| Formula | Symmetry | Case | Method | Long-wavelength refractive index (HSE06-IPA) | HSE06 independent-particle birefringence in the long-wavelength limit | experiment |
|---|---|---|---|---|---|---|
| ilmenite-type CuVO3 | #148 | wavelength: 589 | HSE06 with independent particles, at long wavelengths | 3.32 | 0.275 | - |
| chalcopyrite silver aluminum selenide | - | wavelength: 589 | HSE06 with independent particles, at long wavelengths | 2.38 | 0.050 | refractive index 2.47 (chalcopyrite) |